HfSn2S3Se3 in P3m1
functional: rVV10
compression modulus: 36 GPa

Ba₂GaO₃Br in P4/nmm, tetragonal
functional: MACE-MPA-0+D3(BJ) (machine-learned potential)
compression modulus: 44 GPa

Ba₂TiSnS₆ in Fm-3m, cubic
functional: MACE-MPA-0 (machine-learned potential)
compression modulus: 66 GPa

Ba₂N₂Te in C2/m, monoclinic
functional: MACE-MPA-0 (machine-learned potential)
compression modulus: 30 GPa

Ba₃Zr₂SnO₉ in P-3m1, trigonal
functional: DFT (PBEsol)
compression modulus: 160 GPa

K₂SCl₄IBr in I4, tetragonal
functional: DFT (PBEsol)
compression modulus: 13 GPa

CdLaYAl in F-43m
functional: HSE06 hybrid DFT
compression modulus: 56 GPa

Nb3Mn2Fe in P4/mmm
functional: r2SCAN meta-GGA
compression modulus: 213 GPa